Formula; Symmetry; Case; Functional; Remark; Mean transverse strain ε_trans [%]
tetragonal Cs5AgCl4; I4/mmm; uniaxially strained by -0.8% along [001]; hybrid DFT (HSE06); -; 0.104
trigonal ordered Mg0.5Zn0.5Se; P3m1; uniaxially strained by -1% along [0001]; DFT (r2SCAN); -; 0.280
anti-CdI2-type Ti2O; P-3m1; +1% uniaxial strain along [1-100]; DFT (r2SCAN); -; -0.234
VPd7; I4/mmm; +2% uniaxial strain along [110]; DFT (r2SCAN); -; -0.645
hexagonal ScAgGa; P-6m2; uniaxially strained by +1.5% along [1-100]; DFT (r2SCAN); -; -0.432
Fe5Ni; P4/mmm; +1.5% uniaxial strain along [001]; DFT (r2SCAN); not the ground state; -0.460
trigonal SrMg2As2; P-3m1; uniaxially strained by +1.5% along [0001]; DFT (PBEsol); -; -0.286
K2NiF4-type Ca2SiO4; -; uniaxially strained by +0.8% along [110]; DFT (r2SCAN); -; -0.141
BCT-ZnO; -; uniaxially strained by +1.6% along [001]; DFT (r2SCAN); -; -0.747
rhombohedral Pb2Sn2S3Se; R-3m; uniaxially strained by -1.5% along [0001]; DFT (r2SCAN); -; 0.507
tetragonal K2FeGeTe4; I-42m; uniaxially strained by +0.5% along [001]; DFT (r2SCAN); -; -0.096
calcite-type GaBO3; R-3c; +0.8% uniaxial strain along [0001]; DFT (PBEsol); -; -0.146